Simulation summary

* one Mo atom adsorbed on W(110) containing 25 at.% Mo in the topmost layer: r2SCAN+rVV10 (remark: the added element's arrangement is assumed) d(ad–W), shortest, most stable site 2.44 angstrom, height above the topmost atom of the clean surface at the most stable adsorption site 1.82 angstrom, Bader charge at the lowest-energy site -0.11 e, adatom spin moment magnitude (Hirshfeld) at the preferred adsorption site 0.00 μ_B
* single C adatom on clean tetragonal W2N(001) (β-Mo2N structure): rev-vdW-DF2 (remark: the adatom is metastable, as it's lower once it enters or rearranges the surface; the surface is metastable, as it has a lower form) d(ad–W), shortest, most stable site 2.11 angstrom, height above the topmost atom of the clean surface at the most stable adsorption site 0.34 angstrom, Bader charge at the lowest-energy site -1.34 e, adatom spin moment magnitude (Hirshfeld) at the preferred adsorption site 0.00 μ_B